DFT results

According to transition-state theory on r2SCAN+rVV10, tetraisopropoxohafnium adsorbed on a full inhibitor layer of (dimethylamino)trimethylsilane (bound by SiMe3(NMe2) → SiC5H14N* + ½ H2; 1.9 per nm²) on bare Ru(0001) slab (1.57 nm² cell) (remark: not checked against measurements; with estimated vibrations) has an Arrhenius parameter Ea of molecular desorption at 250 °C of 0.74 eV, a log10 of the prefactor of molecular desorption in s⁻¹ at 250 °C of 19.9, a 150 °C rate constant for desorption as the intact molecule, as log10(k/s⁻¹) of 11.0 and a 250 °C rate constant for desorption as the intact molecule, as log10(k/s⁻¹) of 12.7.
According to transition-state theory on optB88-vdW//r2SCAN+rVV10, H2O adsorbed on a full inhibitor layer of ethanol (bound by EtOH → C2H5O* + H*; 5.1 per nm²) on bare C54-TiSi2(001) (1.57 nm² cell) (remark: r2SCAN+rVV10 missed its lab check on layers' densities and losses; the reference surface relaxed to a lower form; the slab has a lower form) has an Arrhenius parameter Ea of molecular desorption at 250 °C of 0.33 eV, a 150 °C rate constant for desorption as the intact molecule, as log10(k/s⁻¹) of 11.7, a 250 °C rate constant for desorption as the intact molecule, as log10(k/s⁻¹) of 12.5 and a 350 °C rate constant for desorption as the intact molecule, as log10(k/s⁻¹) of 13.0.